Computed values

| Crystal | Symmetry | System | Theory | Remark | Result |
|---|---|---|---|---|---|
| VAg2 | #63 | - | GGA-PBEsol | not the ground state; without LO-TO splitting | ω_max(Γ) 210 cm⁻¹ |
| hexagonal-diamond Ge | #194 | sheared by +3% between the [0001] and [11-20] axes | rSCAN | doubtful: the gap is so narrow that the bands may be crossed or inverted | calculated lowest direct bandgap 0.019 eV |
| CsRb3Sb2F10 | Amm2 | - | DFT-LDA | - | electron band mass 1.31 m_0 |
| Ga6NP4As | #156 | - | GGA-PBEsol | - | compression modulus 87 GPa |
| MgGa2SnO6 | #146 | - | HSE | - | calculated lowest direct bandgap 4.492 eV; hole effective mass (harmonic mean over directions) 1.549 m_0 |
| CdHg2Zn2S5 | R3m | - | B1WC | - | calculated bandgap energy 1.20 eV |
| TiAl | #8 | - | DFT-LDA | - | DOS within ~0.2 eV of EF 0.572 states/eV per atom |
| MnPt2 | #71 | - | HSE | not the ground state; without LO-TO splitting | ω_max(Γ) 207 cm⁻¹ |
| BiAsS | #12 | under an applied pressure of 1 GPa | r2SCAN+D3(BJ) | - | calculated bandgap energy 0.00 eV |
| Cu2NiCo | #123 | - | PET-OMat-S (machine-learned potential) | - | highest phonon frequency at q = 0 for the cell used in the calculation 281.2 cm⁻¹ |
| HfZrCo2Cd | C2 | - | GGA-PBEsol | - | atomic volume 16.2 Å³ per atom |
| BaCa8As2P4 | #1 | - | GGA-PBEsol | - | atomic volume 27.7 Å³ per atom |
| TaAlRu3 | #63 | - | rev-vdW-DF2 | - | DOS within ~0.2 eV of EF 0.618 states/eV per atom |
| Ta2Cu | #11 | - | GGA-PBEsol | - | lowest Γ-point phonon frequency excluding acoustic modes (imaginary reported as negative) 66.99 cm⁻¹ |
| GaAl2As3 | C2221 | - | PET-OMAD-S (machine-learned potential) | - | atomic volume 22.9 Å³ per atom |
| MgZnCuInS4 | #82 | sheared by +4.5% between the [001] and [110] axes | GGA-PBEsol | doubtful | total (electronic + ionic) dielectric constant 9.8 |
| IrOI2 | #71 | - | rVV10 | without LO-TO splitting | ω_max(Γ) 758 cm⁻¹ |
| WO2 | #225 | +1% (001) biaxial strain, out-of-plane dimension fixed | r²SCAN | - | DOS within ~0.2 eV of EF 1.574 states/eV per atom; average band velocity magnitude at EF 1.842 10⁵ m/s; unscreened plasma energy averaged over polarisation directions 4.388 eV; intraband plasma energy for polarisation parallel to the basal plane 4.331 eV; unscreened plasma frequency along c 4.501 eV; mean ρ0 × λ over crystal directions 5.504 10⁻¹⁶ Ω m² |
| AgHg2InS4 | #121 | uniaxial [001] strain of +1% | PET-MAD-S 1.6 (machine-learned potential) | without LO-TO splitting | ω_max(Γ) 297 cm⁻¹ |
| ZnSbS3 | C2/m | - | PET-MAD-S 1.6+D3(BJ) (machine-learned potential) | without LO-TO splitting | ω_max(Γ) 353 cm⁻¹ |
| W2Cu | #164 | - | HSE | - | calculated bandgap energy 0.00 eV |
| B2BrI5 | #6 | - | HSE06+D3 | without LO-TO splitting | ω_max(Γ) 774 cm⁻¹ |
| K2ZnO2 | #139 | - | GGA-PBEsol | - | electron band mass 0.60 m_0 |
| Au2CdSiS4 | #31 | - | GGA-PBEsol | - | electron band mass 0.44 m_0 |
| MoPdGe | #189 | - | MS1 | - | calculated bandgap energy 0.00 eV |
| VWRuC | #187 | - | SCAN | - | atomic volume 12.0 Å³ per atom |
| NbWGeC3 | #156 | - | r2SCAN+rVV10 | - | ΔEf 0.36 eV/atom |
| HfTeSe2S2 | P-1 | - | rVV10 | - | ΔEf -0.73 eV/atom |
| Au2PdIn | I4/mmm | - | HSE | doubtful: it includes the strain energy of another functional's geometry | ΔEf -0.36 eV/atom |
| V5Ni | #10 | +1% isotropic strain within the (001) plane | HSE | - | atomic volume 12.6 Å³ per atom |
| GaY2BP4 | #6 | - | HSE | - | DOS within ~0.2 eV of EF 0.113 states/eV per atom |
| Ga2BNP2 | Cm | - | HSE | - | calculated lowest direct bandgap 1.391 eV; hole effective mass (harmonic mean over directions) 0.292 m_0 |